Simulation summary

GeI₄Pb (C2/m, no. 12), freestanding sheet, 3 monolayers by r2SCAN+rVV10 -> electron affinity 3.8 eV
Cr₂V₃ (I4/mmm, no. 139) by HSE06 hybrid DFT -> theoretical band gap 0.0 eV
FeMnNi₃Pt (P4mm, no. 99) by MACE-MPA-0 (machine-learned potential) -> elastic constant C44 111.2 GPa, Poisson's ratio (Hill average) 0.308, longitudinal speed of sound in a polycrystal 5.026 km/s, transverse speed of sound in a polycrystal 2.645 km/s, elastic Debye temperature 380.0 K
AgCu₂Ni₃Sn₂ (P-4m2, no. 115), Zn substituting for Ag (ZnAg), 1 of 4 replaced by r2SCAN+SOC -> substitution energy -0.4 eV
AuCo₄Sc (F-43m, no. 216), neutral Co antisite on the Sc site (CoSc), relative to the pure elements, supercell of 24 atoms by r2SCAN meta-GGA -> formation energy 1.9 eV
Hg₂NiO₆Te (R-3, no. 148), neutral vacant Hg site (VHg), relative to the pure elements, supercell of 40 atoms by BEEF-vdW (remark: not the ground state; doubtful: it includes the strain energy of another functional's geometry) -> formation energy 1.8 eV
Pt₉TiZr₂ (P-3m1, no. 164) by EAM (force field) -> volume 17 Å³ per atom
Co₂Fe₂Ga₂IrNi (P-4m2, no. 115), neutral vacant Ir site (VIr), relative to the pure elements, supercell of 32 atoms by BEEF-vdW (remark: doubtful: it includes the strain energy of another functional's geometry) -> formation energy 1.1 eV
IrSrTi (P4/nmm, no. 129) by SCAN+rVV10 (remark: doubtful: it includes the strain energy of another functional's geometry) -> formation energy -0.6 eV per atom
M-YTaO4 (C2/c), Sc substituting for Ta, 1 in 4 by r2SCAN meta-GGA -> net spin moment of the cell 2 μB, largest spin moment on one atom 0.623 μB
Ga₂S₄Zn (P-42m, no. 111), Au substituting for Zn (AuZn), 1 of 4 replaced by TM -> net spin moment of the cell 0.999 μB, largest spin moment on one atom 0.216 μB
(1 1 0) Se₃Ta₂ surface (P2₁/m, no. 11), t_film = 5.9 Å by DFT-LDA -> electron affinity 4.6 eV